Computed values

## product-complex minimum on the gas-phase potential energy surface for the protolysis MoHCl₃ + H₂ → MoH₂Cl₂ + HCl, triplet
ωB97X-D3(BJ) results
d(Mo–Cl) for the bond broken by the reaction: 2.66 Å
Mayer bond order (MBO) of the Mo–Cl bond cleaved during the reaction: 0.35
length of the H-H bond cleaved in the reaction: 3.46 Å
MBO(H–H), bond broken by the reaction: 0.00
r(Mo–H) for the bond made in the reaction: 1.67 Å
Mayer bond order (MBO) of the Mo–H bond created during the reaction: 0.98

## entrance-channel complex of the gas-phase Mo(CH₃O)Cl₃ + CH₃OH → Mo(CH₃O)₂Cl₂ + HCl protolysis, triplet
ωB97X-D3(BJ) results
d(Mo–Cl) for the bond broken by the reaction: 2.28 Å
Mayer bond order (MBO) of the Mo–Cl bond cleaved during the reaction: 0.98
d(H–O) for the bond broken by the reaction: 0.97 Å
Mayer bond order (MBO) of the H–O bond cleaved during the reaction: 0.94
r(Mo–O) for the bond made in the reaction: 2.24 Å
Mayer bond order (MBO) of the Mo–O bond created during the reaction: 0.31